Simulation summary

Compound & Symmetry & Functional & States at the Fermi level [per eV per atom] \\
\hline
Pd$_{5}$CoTi$_{6}$ & C2/m, no. 12 & DFT (r2SCAN) & 0.89 \\
AlFe$_{3}$Nb$_{2}$ & P6$_{3}$/mmc, no. 194 & DFT (r2SCAN) & 0.86 \\
SrZn & Pm-3m & DFT (r2SCAN) & 0.66 \\
Ir$_{3}$RhHf$_{4}$ & I4/mmm, no. 139 & DFT (r2SCAN) & 0.62 \\
Ga$_{4}$AuPt$_{3}$Y$_{2}$ & P$\bar{4}$m2, no. 115 & DFT (r2SCAN) & 0.48 \\
hexagonal Pt$_{3}$U & - & DFT (r2SCAN) & 1.11 \\
Rh$_{2}$Hf$_{2}$La & I4/mmm, no. 139 & DFT (r2SCAN) & 0.81 \\
Ga$_{2}$Ca$_{3}$Si$_{2}$ & C2/m, no. 12 & DFT (r2SCAN) & 0.34 \\
TaNbCAs & P-6m2 & DFT (r2SCAN) & 0.31 \\
Pt$_{3}$NbTa$_{2}$ & Pmma, no. 51 & DFT (r2SCAN) & 0.47 \\
YIr4Ga6 & P-6m2 & DFT (r2SCAN) & 0.41 \\
Ir$_{6}$CoFe & P4/mmm, no. 123 & DFT (r2SCAN) & 0.78 \\